Calculated properties

## C2H6N10 (P-1)
r²SCAN+rVV10 shifted to the HSE06 gap results
refractive index at 589 nm (at 31° from b): 1.47
refractive index at 589 nm (at 13° from c): 1.81
refractive index at 589 nm (at 39° from a): 1.83

## NiP3O9 (P-1, No. 2)
r²SCAN+U shifted to the HSE06 gap results
refractive index at 589 nm (at 42° from b): 1.02
refractive index at 589 nm (at 37° from c): 1.44
refractive index at 589 nm (at 48° from a): 1.69

## C8H14I2N2 (Cmce)
r²SCAN+rVV10 shifted to the HSE06 gap results
refractive index at 589 nm (along a): 2.23
refractive index at 589 nm (along b): 1.99
refractive index at 589 nm (along c): 1.97

## CeHO (R-3m, No. 166)
r²SCAN shifted to the HSE06 gap results
refractive index at 589 nm (across c): 2.43
refractive index at 589 nm (along c): 2.53

## CsNaPtBi2 (Cmcm, No. 63)
r²SCAN+rVV10 shifted to the HSE06 gap results
refractive index at 589 nm (along a): 3.21
refractive index at 589 nm (along b): 3.53
refractive index at 589 nm (along c): 3.72

## C13H15O4P (P21, No. 4)
r²SCAN+rVV10 shifted to the HSE06 gap results
refractive index at 589 nm (at 23° from a): 1.61
refractive index at 589 nm (along b): 1.82
refractive index at 589 nm (at 29° from c): 2.06

## CuZn2AlSe4 (I-42m, No. 121)
r²SCAN shifted to the HSE06 gap results
refractive index at 589 nm (across c): 2.66
refractive index at 589 nm (along c): 2.67

## TlBiCu2Cl6 (R-3)
r²SCAN+rVV10 shifted to the HSE06 gap results
refractive index at 589 nm (across c): 2.19
refractive index at 589 nm (along c): 1.99

## Ba2SrSnSe4 (P2/m)
r²SCAN+rVV10 shifted to the HSE06 gap results
refractive index at 589 nm (at 7° from a): 2.78
refractive index at 589 nm (nearly perpendicular to the ab plane): 2.81
refractive index at 589 nm (along b): 2.84

## LiBSe2 (I-42d, No. 122)
r²SCAN shifted to the HSE06 gap results
refractive index at 589 nm (across c): 2.54
refractive index at 589 nm (along c): 2.52

## RbLiZrSe3 (P21/m, No. 11)
r²SCAN+rVV10 shifted to the HSE06 gap results
refractive index at 589 nm (at 21° from a): 2.59
refractive index at 589 nm (at 41° from c): 2.88
refractive index at 589 nm (along b): 3.55

## SrAl2B28 (P1, No. 1)
r²SCAN shifted to the HSE06 gap results
refractive index at 589 nm (at 43° from c): 3.15
refractive index at 589 nm (at 40° from b): 3.15
refractive index at 589 nm (at 43° from a): 3.21

## Ag2Cr2SnS6 (C2/m, No. 12)
r²SCAN shifted to the HSE06 gap results
refractive index at 589 nm (perpendicular to the ab plane): 2.79
refractive index at 589 nm (nearly perpendicular to the ac plane): 2.94
refractive index at 589 nm (at 8° from a): 2.98

## AgBi(CO3)2 (C2/c)
r²SCAN shifted to the HSE06 gap results
refractive index at 589 nm (along b): 1.81
refractive index at 589 nm (at 10° from c): 1.91
refractive index at 589 nm (at 22° from a): 1.99

## SbI3Br2Cl6 (P-1, No. 2)
r²SCAN+rVV10 shifted to the HSE06 gap results
refractive index at 589 nm (at 32° from b): 1.87
refractive index at 589 nm (at 21° from c): 2.59
refractive index at 589 nm (at 30° from a): 2.74

## Fr3GeS3 (C2/m)
r²SCAN+rVV10 shifted to the HSE06 gap results
refractive index at 589 nm (at 25° from a): 2.12
refractive index at 589 nm (along b): 2.14
refractive index at 589 nm (at 50° from c): 2.18